La5Sb8Y3 (R-3m, No. 166) by PET-OMAD-S (machine-learned potential) → bulk modulus 54 GPa
Ta2Pb (I4/mmm) by DFT-PBEsol → bulk modulus 159 GPa
Co2Ir3Mo (C2/m, No. 12) by DFT-PBEsol → bulk modulus 312 GPa
tetraindium triselenide (In4Se3) (R-3m, No. 166) by PET-OMAD-S (machine-learned potential) → bulk modulus 50 GPa
AsLaSbY (R3m, No. 160) by DFT-r2SCAN → bulk modulus 66 GPa
Ag3Ni3Al (R3m) by EAM (force field) → bulk modulus 115 GPa
La2LuSn2 (Immm), on the lattice of La2ScSn2 by DFT-HSE06 → bulk modulus 68 GPa
In3MnS8Zn2 (R-3m, No. 166) by SevenNet-l3i5 (machine-learned potential) → bulk modulus 67 GPa
ClFH4Rb6 (C2/m, No. 12) by DFT-PBEsol → bulk modulus 14 GPa
Co2Pt (Fd-3m, No. 227) by MACE-MPA-0 (machine-learned potential) → bulk modulus 225 GPa
AlY4Zn2 (R-3m, No. 166) by DFT-HSE06 → bulk modulus 49 GPa
SnTe4Y2 (Cm, No. 8) by PET-OMat-S (machine-learned potential) → bulk modulus 29 GPa
Ca2O8Ru3 (C2/m, No. 12) by DFT-PBEsol → bulk modulus 147 GPa
Ag2Co2PtAl5 (C2/m) by PET-OMat-S (machine-learned potential) → bulk modulus 133 GPa
K3Se3TaTe (Cmc21, No. 36) by PET-OMat-S (machine-learned potential) → bulk modulus 13 GPa
Cd2ClP (R3m, No. 160) by PET-OMAD-S (machine-learned potential) → bulk modulus 33 GPa